Calculated properties

formula; symmetry; system; functional; remark; result
wurtzite AlN; P63mc, #186; Be_Al-Ge_Al, charge -1, spin 1/2, about Cs symmetry, nucleus: Al with 4 N at 1.89 to 1.91 Å, 2.94 Å from the atom with the most spin, mean of 2 alike, the higher in isotropic coupling's size of 2 such; DFT-HSE06; "this charge is never the stable one; the isotropic part lacks core polarization"; "a_iso(²⁷Al) -9.83 MHz; ²⁷Al dipolar hyperfine coupling b (A∥ = a_iso + 2b) 1.86 MHz"
SiH2I2* scission to SiH2I* + I* over Ni-terminated δ-phase Ni2Si (100) (lattice axes b < a < c) carrying 2.9 preadsorbed PF3 per nm²; -; slab area 1.05 × 10⁻¹⁴ cm² per cell; optB88-vdW//rev-vdW-DF2; "the same calculation in rev-vdW-DF2 missed its lab check on clean surfaces' barriers; the layer rearranges into a higher form than its reference, and a lower one may exist; a pose with a barely broken bond is lower; an adsorbate has partly split; an adsorbed state may be short-lived; it may split as it lands"; activation barrier relative to the adsorbed reactant 0.28 eV
cleavage of the Si–N bond in the cluster model Si(OSiH3)2(NH2)–NHSiH3 of silicon oxynitride by HF2⁻ and NH4⁺ in water; -; 1 M pre-complexed etchant, +3 explicit H2O, associative route; ωB97M-V/C-PCM//B3LYP-D4; this method missed its lab check; "Gibbs free energy of the reactant complex relative to the separated reactants at 25 °C 41.3 kJ mol⁻¹; Gibbs free energy change at 25 °C from the separated reactants to transition state 1 (Si-F bond-forming step) 48.2 kJ mol⁻¹; G(first intermediate, adduct) − G(separated reactants) at 25 °C -15.6 kJ mol⁻¹; Gibbs free energy change ΔG on going from the separated reactants to the second TS (Si–F bond formation) at 25 °C 20.8 kJ mol⁻¹; ΔG(IM2) relative to isolated reactants (adduct, T = 25 °C) -17.8 kJ mol⁻¹; G(TS3, H transfer) − G(isolated reactants) at 25 °C -4.1 kJ mol⁻¹"
alpha-cristobalite SiO2 (101) surface carrying 4.9 × 10¹⁴ single silanols/cm²; -; band of the wag of CH2 bonded to C and N (2 modes per cell) at the reacting site after the step O-H* + SiMe3(NC4H8) → O-SiMe2(NC4H8)* + CH4, computational cell 1.6 nm² in area; rev-vdW-DF2; "not checked against measurements; the product may have lower forms"; integrated IR absorption intensity per cell, polarised along the surface normal 5.0 km/mol